1. β-Si3N4(0001) with mixed OH/NH termination (6.0 and 6.0 groups per nm², respectively), reaction N-H* + HfI4 → N-HfI3* + HI, 1.50 nm² cell, gas at 10 Pa: transition-state theory on HSE06-D3(BJ)//r2SCAN+rVV10 (remark: r2SCAN+rVV10 missed its lab check on sticking probabilities; includes a surface proton's move; other bonds change too; the saddle may be that of another motion; the slab has a lower form; with estimated vibrations) log10(k/s⁻¹) from the adsorbed state at 250 °C -9.7